{"compound": "BiSb", "space_group": "P2/c", "system": "(001) surface, 9.6 Å film", "method": "GGA-PBEsol", "average nearest-neighbor distance [Å]": 2.925, "distance between the top and bottom atomic planes of the slab [Å]": 6.252, "closest atom–atom distance [Å]": 2.850}
{"compound": "(010) PdAuSn8 surface", "space_group": "C222, No. 21", "system": "17.7 Å thick film", "method": "GGA-PBE", "average nearest-neighbor distance [Å]": 2.816, "distance between the top and bottom atomic planes of the slab [Å]": 14.52, "closest atom–atom distance [Å]": 2.769}
{"compound": "(010) GaAlSe3 surface", "space_group": "Cc, No. 9", "system": "6.8 Å thick film", "method": "GGA-PBE", "average nearest-neighbor distance [Å]": 2.410, "distance between the top and bottom atomic planes of the slab [Å]": 4.375, "closest atom–atom distance [Å]": 2.378}
{"compound": "rock-salt HfC", "space_group": "Fm-3m", "system": "(001) surface, 11.6 Å film", "method": "GGA-PBEsol", "average nearest-neighbor distance [Å]": 2.262, "distance between the top and bottom atomic planes of the slab [Å]": 9.249, "closest atom–atom distance [Å]": 2.211}
{"compound": "(010) ordered GaP0.8As0.2 surface", "space_group": "Cm, No. 8", "system": "3.9 Å thick film", "method": "GGA-PBEsol", "average nearest-neighbor distance [Å]": 2.298, "distance between the top and bottom atomic planes of the slab [Å]": 2.723, "closest atom–atom distance [Å]": 2.283}
{"compound": "(11-20) CdMnS2 surface", "space_group": "R3m, No. 160", "system": "8.2 Å thick film", "method": "GGA-PBE", "remark": "not the ground state", "average nearest-neighbor distance [Å]": 2.401, "distance between the top and bottom atomic planes of the slab [Å]": 6.639, "closest atom–atom distance [Å]": 2.332}
{"compound": "InSbSeTe2", "space_group": "R3m, No. 160", "system": "2D slab, layer count 2", "method": "r2SCAN+D3(BJ)", "average nearest-neighbor distance [Å]": 2.922, "out-of-plane distance between the outermost atoms [Å]": 16.77, "average spacing between adjacent layers [Å]": 9.999}
{"compound": "Mn3Ga", "space_group": "P63/mmc", "system": "(0001) surface, 4.0 Å film", "method": "DFT-LDA", "average nearest-neighbor distance [Å]": 2.333, "distance between the top and bottom atomic planes of the slab [Å]": 2.536, "closest atom–atom distance [Å]": 2.268}
{"compound": "rhombohedral Sb2Se3", "space_group": "R-3m, No. 166", "system": "2D slab, layer count 3", "method": "PBE+D3(BJ)", "average nearest-neighbor distance [Å]": 2.831, "out-of-plane distance between the outermost atoms [Å]": 25.64, "average spacing between adjacent layers [Å]": 9.387}
{"compound": "(0001) Te-I surface", "system": "10.0 Å thick film", "method": "GGA-PBEsol", "average nearest-neighbor distance [Å]": 2.814, "distance between the top and bottom atomic planes of the slab [Å]": 7.330, "closest atom–atom distance [Å]": 2.741}
{"compound": "(001) GeSiN2O surface", "space_group": "P2_1, No. 4", "system": "14.4 Å thick film", "method": "GGA-PBEsol", "average nearest-neighbor distance [Å]": 1.699, "distance between the top and bottom atomic planes of the slab [Å]": 12.76, "closest atom–atom distance [Å]": 1.634}
{"compound": "(11-20) B2NP surface", "space_group": "R3m, No. 160", "system": "5.8 Å thick film", "method": "DFT-LDA", "average nearest-neighbor distance [Å]": 1.563, "distance between the top and bottom atomic planes of the slab [Å]": 5.417, "closest atom–atom distance [Å]": 1.425}
{"compound": "BiVO4", "space_group": "P4/nbm", "system": "(100) surface, 8.4 Å film", "method": "GGA-PBEsol", "average nearest-neighbor distance [Å]": 1.828, "distance between the top and bottom atomic planes of the slab [Å]": 7.391, "closest atom–atom distance [Å]": 1.668}
{"compound": "(100) CaPd2As2 surface", "space_group": "I4/mmm, No. 139", "system": "4.3 Å thick film", "method": "r²SCAN", "average nearest-neighbor distance [Å]": 2.522, "distance between the top and bottom atomic planes of the slab [Å]": 2.559, "closest atom–atom distance [Å]": 2.440}
{"compound": "(110) NaAgO surface", "space_group": "F-43m, No. 216", "system": "7.9 Å thick film", "method": "GGA-PBEsol", "average nearest-neighbor distance [Å]": 2.198, "distance between the top and bottom atomic planes of the slab [Å]": 6.637, "closest atom–atom distance [Å]": 2.095}
{"compound": "Li3Ag", "space_group": "Fm-3m", "system": "(110) surface, 11.3 Å film", "method": "GGA-PBEsol", "average nearest-neighbor distance [Å]": 2.703, "distance between the top and bottom atomic planes of the slab [Å]": 9.322, "closest atom–atom distance [Å]": 2.618}
{"compound": "(100) NbAs surface", "space_group": "I4_1md, No. 109", "system": "5.2 Å thick film", "method": "GGA-PBE", "average nearest-neighbor distance [Å]": 2.581, "distance between the top and bottom atomic planes of the slab [Å]": 3.728, "closest atom–atom distance [Å]": 2.467}
{"compound": "(100) Ru5Si3 surface", "space_group": "Pbam, No. 55", "system": "13.0 Å thick film", "method": "DFT-LDA", "average nearest-neighbor distance [Å]": 2.379, "distance between the top and bottom atomic planes of the slab [Å]": 11.98, "closest atom–atom distance [Å]": 2.311}
{"compound": "LiRuGa2", "system": "slab model of the (110) surface, thickness ~11 Å, Si replacing the outermost Ga atoms", "method": "GGA-PBE", "average nearest-neighbor distance [Å]": 2.533, "out-of-plane distance between the outermost atoms [Å]": 9.146, "distance from a substituted site to the nearest host atom in the film [Å]": 2.434}
{"compound": "(10-11) hexagonal close-packed Rh surface", "system": "10.3 Å thick film", "method": "GGA-PBEsol", "average nearest-neighbor distance [Å]": 2.630, "distance between the top and bottom atomic planes of the slab [Å]": 8.414, "closest atom–atom distance [Å]": 2.612}
{"compound": "(100) tetragonal MoO2 surface", "system": "7.0 Å thick film", "method": "GGA-PBE", "average nearest-neighbor distance [Å]": 1.944, "distance between the top and bottom atomic planes of the slab [Å]": 6.653, "closest atom–atom distance [Å]": 1.920}
{"compound": "(100) C54-TiSi2 surface", "system": "4.8 Å thick film", "method": "GGA-PBEsol", "average nearest-neighbor distance [Å]": 2.452, "distance between the top and bottom atomic planes of the slab [Å]": 3.459, "closest atom–atom distance [Å]": 2.431}
{"compound": "(101) Zr2Si surface", "space_group": "I4/mcm, No. 140", "system": "6.2 Å thick film", "method": "GGA-PBEsol", "average nearest-neighbor distance [Å]": 2.703, "distance between the top and bottom atomic planes of the slab [Å]": 4.588, "closest atom–atom distance [Å]": 2.633}
{"compound": "(010) Ru2Pt surface", "space_group": "Immm, No. 71", "system": "3.8 Å thick film", "method": "GGA-PBE", "average nearest-neighbor distance [Å]": 2.573, "distance between the top and bottom atomic planes of the slab [Å]": 2.113, "closest atom–atom distance [Å]": 2.545}
{"compound": "(10-10) wurtzite AlAs surface", "system": "17.4 Å thick film", "method": "GGA-PBEsol", "average nearest-neighbor distance [Å]": 2.437, "distance between the top and bottom atomic planes of the slab [Å]": 15.56, "closest atom–atom distance [Å]": 2.360}
{"compound": "(001) HfSe2 surface", "space_group": "P2_1/c, No. 14", "system": "9.9 Å thick film", "method": "r²SCAN", "average nearest-neighbor distance [Å]": 2.564, "distance between the top and bottom atomic planes of the slab [Å]": 9.231, "closest atom–atom distance [Å]": 2.452}
{"compound": "(001) MnP-type NiGe surface", "system": "11.5 Å thick film", "method": "GGA-PBEsol", "average nearest-neighbor distance [Å]": 2.330, "distance between the top and bottom atomic planes of the slab [Å]": 10.25, "closest atom–atom distance [Å]": 2.316}
{"compound": "AuScO2", "space_group": "P63/mmc", "system": "(10-10) surface, 8.4 Å film", "method": "GGA-PBEsol", "average nearest-neighbor distance [Å]": 2.028, "distance between the top and bottom atomic planes of the slab [Å]": 7.298, "closest atom–atom distance [Å]": 1.998}
{"compound": "(110) rock-salt ZrN surface", "space_group": "Fm-3m, No. 225", "system": "6.5 Å thick film", "method": "GGA-PBE", "average nearest-neighbor distance [Å]": 2.180, "distance between the top and bottom atomic planes of the slab [Å]": 4.696, "closest atom–atom distance [Å]": 2.163}
{"compound": "GaS", "space_group": "P-6m2, No. 187", "system": "2D slab, number of layers: 1", "method": "PBE+D3(BJ)", "average nearest-neighbor distance [Å]": 2.343, "out-of-plane distance between the outermost atoms [Å]": 4.641, "lattice constant a [Å]": 3.587}
{"compound": "FeCoNi", "space_group": "P3m1", "system": "(11-20) surface, 6.0 Å film", "method": "GGA-PBE", "average nearest-neighbor distance [Å]": 2.391, "distance between the top and bottom atomic planes of the slab [Å]": 4.050, "closest atom–atom distance [Å]": 2.356}
{"compound": "Al5GaSb6", "space_group": "Cm", "system": "(010) surface, 19.8 Å film", "method": "r²SCAN", "average nearest-neighbor distance [Å]": 2.664, "distance between the top and bottom atomic planes of the slab [Å]": 18.02, "closest atom–atom distance [Å]": 2.642}